transition-state theory on HSE06-D3(BJ)//r2SCAN+rVV10 (no better than guessing on published processes) predicts that the initial uptake of SiCl4 with no inhibitor on Si(100)-(2×1) with Cl-Si-Si-Cl dimers versus OH-terminated amorphous SiO2 (4.1 groups/nm²) (precursor at 10 Pa) (remark: r2SCAN+rVV10 missed its lab check on sticking probabilities; first steps on ideal surfaces, not a film's selectivity; one patch of a glass that a learned potential made; the reference surface relaxed to a lower form; the slab has a lower form; this approach missed its lab check on selectivity) has a log10 of the ratio of the uptake rate on Cl-terminated Si to that on SiO2 at 400 °C of -21.7.